Computed values

Formula	Space group	Functional	Result
Br6RbSbZn	P312, no. 149	HSE06	theoretical lowest direct bandgap 3.72 eV; theoretical band gap including spin-orbit coupling 3.39 eV; theoretical lowest direct bandgap including spin-orbit interaction 3.39 eV
Tl2PaI2Br4	C2/m	HSE06	theoretical lowest direct bandgap 3.10 eV